Calculated properties

TASK on r²SCAN geometries gives crystalline Si₃Ge (P-4m2) with 2.5×10²⁰ cm⁻³ of N impurities at 0.694% Si-site occupancy (ordered alloy, neutral-dopant supercell, site adjacent to 4 Si atoms, cell held at the pristine r2SCAN lattice, mirror-only site symmetry, spin-orbit coupling omitted) (remark: not checked against measurements) a share of the conduction band edge on N of 0.0 % and a spin splitting of the conduction band edge (minority minus majority) of 0.008 eV.